Crystal, Space group, Case, Method, Remark, Result
ordered Hf0.5Ti0.5O2, No. 119, -2.4% biaxial strain parallel to (001), MACE-MPA-0 (machine-learned potential), -, lowest optical phonon frequency at Γ (imaginary shown as negative) -56.61 cm^-1
Rh2NiCu, No. 8, +0.75% strain applied along the [100] axis, DFT-PBE, -, computed energy band gap 0.00 eV
In2Ga3Sb3N8, No. 6, -, DFT-r2SCAN, -, mass per unit volume 6.329 g cm⁻³; mean nearest-neighbor separation 2.005 Å; lattice parameter a 6.928 Å; lattice parameter b 3.329 Å; lattice constant c 10.43 Å; conventional unit cell angle β 91.52 deg
LiNiP2O7, C2, -1.6% biaxial strain in the (100) plane, DFT-r2SCAN, -, longest Ni bond length in the first coordination shell 2.092 Å; strain perpendicular to the (100) plane 1.222 %
SnSiO4, R-3m, on the lattice of GeSiO4, HSE06@PBE, -, computed energy band gap 5.92 eV
zinc blende SnC, -, -, PET-OMat-S (machine-learned potential), -, bulk modulus 119 GPa
TaCoAl2, I4/mmm, -, PET-OMat-S (machine-learned potential), not the ground state, heat of formation -0.09 eV/atom
Sc2InGaO6, No. 164, -0.8% biaxial strain parallel to (0001), DFT-PBEsol, -, lattice parameter a 3.333 Å; lattice constant c 12.44 Å; mass per unit volume 5.137 g cm⁻³; mean nearest-neighbor separation 2.051 Å; d_min(O–first shell) 1.925 Å; longest O bond length in the first coordination shell 2.203 Å